Calculated properties

When a magnesium-for-zirconium substitution in baddeleyite (ZrO$_{2}$) (charge state 0, C1 symmetry) is calculated with HSE06 at r2SCAN's lattice, the average distance between the defect Mg atom and 4 neighboring O atoms is 2.079 angstrom and the bond length r(O–O) in the defect center is 1.459 angstrom.